Calculated properties

formula; symmetry; system; method; result
orthorhombic SrCaCo2N2; Pmmm; transition: Néel; r²SCAN linear response, Monte Carlo; antiferromagnetic ordering temperature T_N from linear-response exchange parameters 586 K
tetragonal K2YCuSb2; P-4m2; -; HSE06 hybrid DFT; theoretical E_gap 1.69 eV